Computed values

| formula | space group | case | method | result |
|---|---|---|---|---|
| Ni₄Pt₃ | C2/m | - | DFT-PBE | calculated bandgap energy 0.00 eV |
| AlCr₂As(1 0 0) | P2₁ | film 4.7 angstroms in thickness | DFT-PBEsol | surface formation energy 1.57 J/m2 |